DFT results

Q: What does optPBE-vdW give for Pt4Cd3Al (I4/mmm, #139) (remark: doubtful)?
A: The bulk modulus B0 is 146 GPa.

Task: estimate the HSE03 result for WRe4Al (F-43m, #216).
Answer: average volume per atom 15.6 A^3/atom

Q: What does DFT-r2SCAN give for ZrAl3-type Pd3In (I4/mmm) (+1% uniaxial strain along [001])?
A: The average lateral strain is -0.431 %.

Q: What does MEAM (force field) give for Co7Al (Fm-3m, #225) (+0.75% biaxial strain in the (001) plane)?
A: The total energy per atom referenced to zero strain is 0.767 meV per atom and the ⟨σ∥⟩ (tension positive) is 1.354 GPa.

Q: What does SevenNet-0 (machine-learned potential) give for Fe6CoPt2Rh (P4mm, #99)?
A: The elastic modulus C44 is 54.45 GPa, the polycrystalline Poisson's ratio ν (Hill average) is 0.207, the polycrystalline longitudinal sound velocity is 3.049 km/s, the vt (polycrystal) is 1.853 km/s and the ΘD (elastic) is 260.9 K.

Task: estimate the DFT-PBEsol result for SnGe2SiO8 (Cmmm, #65).
Answer: reciprocal of the direction-averaged inverse hole effective mass 1.380 m_e, Hill-averaged shear modulus GH 130.2 GPa, aggregate Young's modulus Y (VRH) 328.5 GPa, polycrystalline Poisson's ratio ν (Hill average) 0.261 and polycrystalline longitudinal sound velocity 8.190 km/s

Task: estimate the DFT-HSE06 result for Ac2CrAlO6 (P4/mmm, #123) (remark: not the ground state).
Answer: formation energy per atom -3.22 eV per atom

Q: What does optB88-vdW give for ordered InP0.4Sb0.6 (Immm, #71) (remark: doubtful: it includes the strain energy of another functional's geometry)?
A: The formation energy per atom is 0.04 eV per atom.

Q: What does DSH give for C8H26Al2N4 (P-1) (at 4.5 GPa)?
A: The calculated bandgap is 6.93 eV.

Q: What does DFT-PBEsol give for CaFeC (P4/nmm, #129)?
A: The formation energy per atom is -0.16 eV per atom.

Task: estimate the DFT-PBEsol result for CaB4O7 (Cmcm, #63).
Answer: vt (polycrystal) 5.863 km/s and ΘD (elastic) 959.3 K

Q: What does rev-vdW-DF2 give for ordered Mo0.75W0.25Te2 (Imm2, #44) (+1.5% biaxial strain in the (010) plane) (remark: doubtful)?
A: The me* is 0.53 m_e.

Q: What does DFT-r2SCAN give for Sr2PtO4 (Cmmm, #65)?
A: The me* is 1.70 m_e.

Task: estimate the DFT-r2SCAN result for KGaGeO4 (I-4) (-1% uniaxial strain along [110]).
Answer: calculated bandgap 2.69 eV

Task: estimate the DFT-HSE06 result for Na2SrSe2 (P-3m1, #164) (-1% biaxial strain in the (11-20) plane) (remark: doubtful: two programs disagree under PBEsol).
Answer: reciprocal of the direction-averaged inverse hole effective mass 0.698 m_e

Task: estimate the DFT-r2SCAN result for BePbPSb (Cc, #9).
Answer: average volume per atom 24.8 A^3/atom

Task: estimate the r2SCAN+D3(BJ) result for TaI3Br (C2/m, #12).
Answer: me* 1.39 m_e

Task: estimate the DFT-PBEsol result for Tl2Ag2SeS (P4mm, #99).
Answer: average volume per atom 23.4 A^3/atom

Task: estimate the OFR2 result for ZrIrCo4 (F-43m, #216) (+0.5% uniaxial strain along [001]).
Answer: average DOS within approximately ±0.2 eV of the Fermi level 1.144 states/eV per atom, spin polarization around the Fermi energy -61.01 % and largest on-site spin moment 1.533 μ_B

Q: What does PET-OMat-S (machine-learned potential) give for Mg4SiGe3P2As6 (P1, #1) (-0.75% uniaxial strain along [001])?
A: The average volume per atom is 24.3 A^3/atom.

Q: What does PET-MAD-S 1.6 (machine-learned potential) give for Ag2MgGeSe2Te2 (P1, #1)?
A: The formation energy per atom is -0.35 eV per atom.

Task: estimate the rev-vdW-DF2 result for As8Te3 (R-3m) (at 0.5 GPa).
Answer: average volume per atom 24.2 A^3/atom

Q: What does mTASK give for InB3N4 (Amm2, #38) (+1.5% biaxial strain in the (010) plane, other dimensions held)?
A: The reciprocal of the direction-averaged inverse hole effective mass is 0.672 m_e.

Q: What does WC give for alpha′-FeCo?
A: The calculated bandgap is 0.00 eV.
In experiments on FeCo (phase not stated), the band gap is 0 eV (metallic, no gap).

Task: estimate the GFN1-xTB (tight binding) result for Nb2Mo2S7Se (P3m1) (remark: doubtful: it relaxed to a cell whose proportions differ from the given one's by over 8%).
Answer: average volume per atom 17.2 A^3/atom

Q: What does SevenNet-l3i5 (machine-learned potential) give for Sr2ZnO2Cl2 (C2/m)?
A: The formation energy per atom is -2.28 eV per atom.

Q: What does optPBE-vdW give for Hf3ZrSe3Te5 (P3m1) (at 2 GPa)?
A: The average DOS within approximately ±0.4 eV of the Fermi level is 0.265 states/eV per atom.

Task: estimate the SCAN result for Al3O (P6322) (on the lattice of Sc3O).
Answer: calculated bandgap 0.00 eV

Q: What does DFT-PBEsol give for W3Mo2 (Fmmm) (+1.5% uniaxial strain along [001])?
A: The calculated bandgap is 0.00 eV.

Q: What does rSCAN give for YSc3In2N6 (Amm2, #38) (-2.4% biaxial strain in the (001) plane) (remark: doubtful)?
A: The me* is 0.39 m_e.

Task: estimate the evGW0@r2SCAN result for stannite Cu2ZnSiTe4 (I-42m, #121) (-1.5% biaxial strain in the (110) plane).
Answer: calculated lowest direct band-gap energy E_dir 0.879 eV
Experimentally, unstrained Cu2ZnSiTe4 (stannite, I-42m) has a band gap of 1.47 eV (300 K, direct).

Q: What does DFT-HSE06 give for NbMo6 (Fmmm, #69)?
A: The average DOS within approximately ±0.2 eV of the Fermi level is 0.419 states/eV per atom.